DFT results

Formula; Space group; Case; Theory; Heat of solution of Sc [eV]; Heat of solution of Sc at saturation [eV]; Change of volume by one atom of Sc [Å³]
ZrTi2C2; R-3m; scandium dissolved at low concentration; DFT-r2SCAN; 0.05; 0.05; 4.8
Ta4CN; C2/m; scandium dissolved at low concentration; DFT-r2SCAN; -1.14; 0.55; 1.8
TiIrSi; Pnma; scandium dissolved at low concentration; DFT-r2SCAN; -2.08; 0.16; 3.9
W7Mo; R-3m; dilute Sc solute; DFT-r2SCAN; 0.23; 0.23; 2.8